Calculated properties

Ba2ScTaSe6 in P-3m1 by HSE06 hybrid DFT -> calculated band gap 0.00 eV
Sm2WSiO8 in I-4m2, temperature: 1200 by PET-OMat corrected by r²SCAN -> difference between the largest and the smallest expansion along the cell's axes, from 300 K to 1200 K, in dynamics under a potential corrected by DFT 10.6 10⁻⁶/K, size of the mean linear thermal expansion from 300 to 1200 K 5.3 10⁻⁶/K